Computed values

With PBEsol, we obtain for cubic AuPdTi$_6$ (Pm-3) an electronic DOS in a window of about ±0.2 eV centered on the Fermi energy of 1.171 states/eV per atom, a Hill shear modulus of 61.56 GPa, an aggregate Young's modulus Y (VRH) of 162.7 GPa, a C11 of 259.6 GPa, a C12 of 97.74 GPa and a C44 of 51.20 GPa.